formula  space group  system  functional  remark  theoretical optical band gap energy [eV]  experiment
Cs₅P₅Se₁₂  P4̄  based on the r²SCAN-rVV10 crystal structure  r²SCAN+rVV10 with independent particles and HSE06's gap, where absorption reaches 1 per μm  by direct transitions alone, 0.30 eV above the indirect gap  2.51  optical gap 2.17 eV (approximate, absorption edge)